r²SCAN + T-matrix and Boltzmann transport gives Cd_Si in 3C-silicon carbide (charge +1, 3 unpaired electrons, no free-carrier scattering, 1e20 defects/cm³) (remark: this method missed its lab check on dopants that give free carriers; the defect's scattering is probably a little low; leaves out scattering by the defect's spin or reorientation; may not be converged in the phonon mesh) a reduction in lattice thermal conductivity at 300 K of 61 % and an additional thermal resistivity at 300 K of 3.2 m K/kW.